Q: What does r2SCAN molecular dynamics give for the recoil ejection of MgF4 from the surface of initially bare MgO(100), then modified (O replaced by 2 F: 11.4 per nm²) (kick along the outward normal to the group MgF4 as a whole with ligands that it shared with its neighbours, which has 1 Mg-F and 7 F-Mg bonds to the surface and whose Mg lies 0.45 Å below the highest atom, 1.41 nm² cell at 0 K, one trajectory after a recoil of 23.88 eV) (remark: the fragment may still share charge with the slab where its flight was stopped)?
A: The mag. moment on the MgF4 (atomic spheres, 7.95 fs) is 0.00 μ_B, the mag. moment on the MgF4 (atomic spheres, 15.8 fs) is 0.00 μ_B, the mag. moment on the MgF4 (atomic spheres, 24.54 fs) is 0.00 μ_B, the mag. moment on the MgF4 (atomic spheres, 34.27 fs) is 0.00 μ_B, the mag. moment on the MgF4 (atomic spheres, 44.66 fs) is 0.00 μ_B and the mag. moment on the MgF4 (atomic spheres, 57.92 fs) is 0.00 μ_B.